DFT results

tetragonal Fr$_{2}$VOF$_{5}$ (space group #107), (100) facet, 9.5 Å thick film
functional: r2SCAN
surface energy: 0.1 J/m²

tetragonal Ba$_{2}$CaPd$_{3}$Bi$_{4}$ (space group #115), neutral Ba vacancy, supercell size: 30 atoms
functional: r2SCAN
mean outward shift of the defect site's first shell of neighbours: -0.028 Å
largest shift of a host atom: 0.248 Å

monoclinic MgCd$_{2}$Zn$_{4}$S$_{7}$ (space group #8), neutral Zn antisite on the Cd site (site 2 of 2), supercell size: 28 atoms
functional: HSE06
calculated widest gap near the Fermi level: 2.974 eV
calculated gap between filled and empty levels: 2.974 eV

monoclinic Ge$_{3}$SiC$_{4}$ (space group #8), (010) facet, 16.3 Å thick film
functional: PBEsol
mean distance to the nearest neighbour: 1.764 Å
distance between the film's outermost nuclei: 15.66 Å
shortest distance between two atoms: 1.406 Å

AuBe5-type UNi$_{5}$
functional: r2SCAN
volume: 13 Å³ per atom

hexagonal Ca$_{2}$NCl (space group #194)
functional: HSE06
calculated smallest direct gap: 3.679 eV

tetragonal LuSi$_{2}$NbO$_{8}$ (space group #82)
functional: DSH
calculated widest gap near the Fermi level: 5.350 eV
calculated gap between filled and empty levels: 5.350 eV

rhombohedral Mg$_{3}$Y$_{2}$Cu (space group #166), Ca atom occupying an Y lattice site, 1 in every 8 substituted
functional: HSE06
substitution energy: 0.2 eV

Y2FeCo3 (space group P63/mmc)
functional: SevenNet-l3i5 (machine-learned potential)
shear modulus (Hill average): 21.10 GPa
Young's modulus (Hill average): 58.29 GPa
elastic constant C11: 121.3 GPa
elastic constant C12: 69.42 GPa
elastic constant C13: 59.62 GPa
elastic constant C33: 116.3 GPa

hexagonal Pt$_{5}$Ni (space group #189), (10$\bar{1}$0) facet, 12.2 Å thick film
functional: HISS
density of states within about 0.2 eV of the Fermi level: 0.375 states/eV per atom
spin polarisation near the Fermi level: -44.42 %
largest spin moment on one atom: 1.105 μB

monoclinic Pd$_{3}$AgTe (space group #11)
functional: PBEsol
bulk modulus: 136 GPa

tetragonal Mg$_{2}$VNi$_{9}$ (space group #123), Ta atom occupying a vanadium lattice site, 1 in every 4 substituted
functional: PBEsol
remark: doubtful: the average over energy may be far from the value at the Fermi level itself, and can even change the other way
density of states within about 0.4 eV of the Fermi level: 0.980 states/eV per atom
spin polarisation near the Fermi level: -28.84 %

orthorhombic Ta$_{3}$NbW$_{2}$Ru$_{2}$ (space group #25), neutral W antisite on the Ta site (site 1 of 3), supercell size: 32 atoms
functional: PBEsol
density of states within about 0.4 eV of the Fermi level: 0.594 states/eV per atom

CrGaSe3 (space group P21/m), sheet, 1 layer
functional: r²SCAN+rVV10
magnetic moment: 0.6 μB per atom

CaLaInSn (space group F-43m), neutral Sn interstitial, 32-atom cell
functional: AM05
density of states within about 0.4 eV of the Fermi level: 0.661 states/eV per atom

hexagonal Mg$_{2}$PtSn (space group #194), (0001) facet, 8.4 Å thick film
functional: LDA
remark: doubtful
density of states within about 0.2 eV of the Fermi level: 0.376 states/eV per atom